AlN (P6₃mc), ordered alloy formed by replacing 1 out of every 8 N atoms with Bi, wurtzite structure, neutral Al8N7Bi cell of symmetry P3m1, in shear on (10-10) along [-12-10], other stresses relaxed by r2SCAN meta-GGA => strain normal to the plane (at 15.5% shear strain) 2.2 %, strain normal to the plane (at 17.5% shear strain) 2.6 %
Al3Sc (Pm-3m), L12 structure, in biaxial tension in (110), equal strains in the plane, free along its normal by r2SCAN meta-GGA (remark: past the first instability in r2SCAN) => strain normal to the plane (at 14% biaxial strain) -3.6 %, strain normal to the plane (at 16% biaxial strain) -4.0 %, strain normal to the plane (at 18% biaxial strain) -4.3 %, strain normal to the plane (at 20% biaxial strain) -4.6 %, strain normal to the plane (at 22% biaxial strain) -5.0 %, strain normal to the plane (at 24% biaxial strain) -5.3 %